Formula & Case & Functional & Remark & Number of free holes per dopant \\
\hline
Cd-doped InAlP$_2$ (P-4m2, 3.12% of Al sites substituted, 3.4×10²⁰ cm⁻³) & ordered alloy, periodically repeated neutral dopants, lattice constants fixed at the undoped r2SCAN values, no SOC & LAK on r2SCAN geometries & not checked against measurements & 1 \\